Compound & Symmetry & Case & Method & Result \\
\hline
BiInSb$_{4}$Te$_{9}$ & - & ultrathin sheet, -0.8% in-plane biaxial strain & DFT (PBEsol) & average nearest-neighbor distance 2.979 Å; distance between the outermost atomic planes 7.456 Å; shortest Sb–neighbor distance in the first coordination shell 2.914 Å; d$_{max}$ from Sb to its first coordination shell 3.164 Å \\
monoclinic Ti$_{5}$Te$_{2}$Se$_{2}$ & No. 12 & (100) biaxial strain, ε$_{∥}$ = -3.6%, ε$_{⊥}$ = 0 & DFT (PBEsol) & average nearest-neighbor distance 2.569 Å; shortest Te–neighbor distance in the first coordination shell 2.710 Å; d$_{max}$ from Te to its first coordination shell 2.905 Å \\
orthorhombic Pt$_{2}$GeSi & No. 26 & [100]–[001] shear strain: +1.5% & DFT (PBE) & average nearest-neighbor distance 2.447 Å; shortest Si–neighbor distance in the first coordination shell 2.404 Å; d$_{max}$ from Si to its first coordination shell 3.006 Å \\
NbSe$_{2}$ & - & ultrathin sheet, constrained to the MoSe$_{2}$ lattice & DFT (PBE) & average nearest-neighbor distance 2.585 Å; distance between the outermost atomic planes 3.467 Å; mean distance between the niobium site and the 6 closest atoms 2.585 Å \\